Formula  Space group  Case  Method  Remark  Result
orthorhombic NaAlF₄(001) slab  Cmcm  outermost layer half a layer of F, subsurface NaAlF, from the bulk band edges  HSE06  -  conduction band minimum below the vacuum level 1.8 eV
monoclinic MgPtAu₂O₄(001) slab  P2/m  outermost layer 2 O, subsurface MgPt, from the bulk band edges  HSE06  -  IP 8.1 eV
tetragonal Cu₂GaAlTe₄(001) slab  I-42m  outermost layer half a layer of Cu, subsurface 2 Te, from the bulk band edges  r2SCAN+rVV10  -  IP 4.5 eV
SrCaTeSe  R3m  La on Ca's site  HSE06  -  ε(0/+1) − Ev 2.37 eV; Ec − ε(0/+1) 0.04 eV
monoclinic NaZnPO₄  P2₁/c  F_{O}, atomic position 4e: 0.42, 0.17, 0.07  r2SCAN with HSE06 band edges  -  ε(-1/+1) − Ev 3.97 eV; Ec − ε(-1/+1) 1.90 eV
BaSb2F12  P-1  F vacancy, site 2i at 0.46 0.78 0.09  r2SCAN+rVV10 with HSE06 band edges  further charges may be stable  number of unpaired electrons (q = +1) 0.00; number of unpaired electrons (q = 0) 1; number of unpaired electrons (q = -1) 0.00
alpha-Al2O3  R-3c  Ca on Al's site next to Ge on Al's site  HSE06  some electrons of Ca_Al–Ge_Al(-4) may be the host's own  defect magnetic moment μ in the q = -4 state 0 μ_B
orthorhombic ScPdGa(101) slab  Pnma  outermost layer Ga, subsurface Pd  r²SCAN  -  change in distance of the outermost Ga atoms from the slab midplane on relaxation -0.30 Å
monoclinic TaVO₅  P2₁/c  v_{O}, Wyckoff position 4e (0.01, 0.52, 0.26), at the chemical potential limit most favorable to the defect  r2SCAN with HSE06 band edges  further charges may be stable  energy of defect formation with the Fermi level at the gap centre -0.33 eV
monoclinic GaAlF₄  C2/m  -  r2SCAN+rVV10  -  E_f -3.1 eV per atom
GaP  -  diffusion of interstitial Pt, net charge 0  CCSD(T) embedded in RPA+  The region's orbitals weren't clearly set apart from the rest in both structures, so the two regions may not be alike  ΔEm for three-dimensional migration 0.83 eV
rhombohedral Mn₂InCr₃Se₈(10-10) slab  R-3m  outermost layer half a layer of Cr₂Se₄, subsurface Se, from the bulk band edges  r²SCAN  -  conduction band minimum below the vacuum level 5.1 eV
cubic CuAl₅S₈(100) slab  F-43m  outermost layer half a layer of Cu, subsurface 2 S, from the bulk band edges  r²SCAN  -  conduction band minimum below the vacuum level 3.7 eV
Hf2VFe3  R-3m  (10-11) surface, ending in Hf over Fe  r²SCAN  -  work function Φ 3.8 eV
4H-SiC  P63mc  Al on Si's site next to interstitial O  HSE06  shallow levels aren't counted  maximum stable charge 1 e; lowest stable net charge -3 e
TbAg2In  Fm-3m  (100) surface, ending in half a plane of Ag over TbIn  r²SCAN  -  half the trace of the surface stress tensor (tensile positive) 1.0 N/m
monoclinic Sr₃CuPtO₆(11-1) slab  C2/c  outermost layer Sr, subsurface Sr and 2 O, from the bulk band edges  HSE06  -  IP 3.9 eV
monoclinic NaBS₂O₈  P2/c  Naᵢ, at the defect's most favorable μ limit  r2SCAN with HSE06 band edges  further charges may be stable  energy of defect formation with the Fermi level at the gap centre 1.84 eV
orthorhombic perovskite ScAlO₃  -  neutral V_{O}, Wyckoff position 8d at (0.19, 0.56, 0.69), in the O-rich limit  r²SCAN  -  E_f 6.9 eV
cubic Sc2O3  Ia-3  interstitial W  DD-RSH-CAM  further charges may be stable  0–0 transition energy for hole capture starting from charge state +2 3.89 eV; relaxation energy for hole capture in charge state +2 0.89 eV; average vibrational quantum for hole capture by a center of charge +2 75 meV; Huang–Rhys factor (lower bound) for hole capture in the +2 charge state 11.9; classical energy barrier for hole capture by multiphonon emission at charge +2 2.51 eV; peak photon energy emitted if hole capture by the +2 charge state is radiative 2.99 eV
Ba3GeO5  P4/ncc  (101) surface, ending in half a plane of O over O, O, Ba2O, O, Ba2Ge2, O, Ba2O, O, O, 2 O and O  r²SCAN  -  surface energy γ 0.7 J/m^2
rock-salt YN  -  La_{Y}, at the defect's most favorable μ limit  r2SCAN with HSE06 band edges  -  formation energy at the VBM for charge state 0 0.56 eV
ZnAl₂O₄ spinel  Fd-3m  V_{Zn}  r2SCAN with HSE06 band edges  -  number of unpaired electrons (q = -1) 1; number of unpaired electrons (q = -2) 0.00
Au3NbTe4  P-43m  Dy on Au's site, in the growth that favours it most  r2SCAN+rVV10 with HSE06 band edges  -  formation energy at the VBM for charge state +2 1.73 eV; formation energy at the VBM for charge state +1 1.96 eV; formation energy at the VBM for charge state 0 2.76 eV; formation energy at the VBM for charge state -2 5.96 eV